Calculated properties

According to MACE-MPA-0 (machine-learned potential), V2NbC3 (P-3m1) has an elastic stiffness constant C44 of 229.2 GPa.
At the GGA-PBE level, LaPd2As2 (I4/mmm) (-2% biaxial strain in the (001) plane) shows an average volume per atom of 19.8 Å3/atom.
At the PBEsol+D3 level, GaAl2N3 (P3m1) (+4.5% [11-20]/[1-100] shear strain) (remark: doubtful) shows a mh* (harmonic average over directions) of 0.572 m_0.
According to r²SCAN, YSc7N8 (P2/m) (remark: doubtful: the gap is so narrow that the bands may be inverted) has an electron effective mass of 0.22 m_0.
According to r2SCAN+rVV10, NbSnS4 (P-3m1) has a density of states within about 0.2 eV of the Fermi energy of 0.369 states/eV per atom.
According to GGA-PBE, a two-dimensional crystal of VPt2S6 has a net spin moment of 0.11 μB per atom.
According to PET-MAD-S 1.6 (machine-learned potential), GeSnO3 (Pm-3m) has a bulk modulus K of 180 GPa.
At the LDA level, A15 Mo3Ga (Pm-3n) (under biaxial strain of +2% in the (001) plane) shows a density of states within about 0.2 eV of the Fermi energy of 0.488 states/eV per atom.
At the r2SCAN+D3(BJ) level, LuCuO2 (R-3m) (1.5 GPa) shows a computed Eg of 2.74 eV.
At the MEAM (force field) level, MgAl (P2/m) (+1% uniaxial strain along [001]) shows an E(ε) − E(0) of 0.426 meV per atom and an applied uniaxial stress (σ > 0 for tension) of 0.684 GPa.
According to r²SCAN, In4PAs2Sb (P3m1) has a bulk modulus K of 55 GPa.
At the PBE+D3(BJ) level, Si4C3Ge (P-43m) shows a lowest optical phonon frequency at Γ (imaginary shown as negative) of 204.2 cm^-1.
According to GFN1-xTB (tight binding), ordered Sn0.25Ge0.375Si0.375 (Cm) (+1% uniaxial strain parallel to [100]) has an average volume per atom of 25.2 Å3/atom.
At the GGA-PBE level, GeSi2N4 (Cc) (under biaxial strain of -1% in the (010) plane) shows an E(ε) − E(0) of 3.498 meV per atom and an average in-plane stress (tensile positive) of -4.928 GPa.
At the GGA-PBE level, Ta2NbW3 (Cmmm) shows a density of states within about 0.2 eV of the Fermi energy of 0.736 states/eV per atom.
At the HSE06@PBE level, Y4MgZnS8 (F-43m) (+0.75% uniaxial strain along [111]) shows a computed smallest valence-to-conduction band gap at the same k-point of 2.182 eV.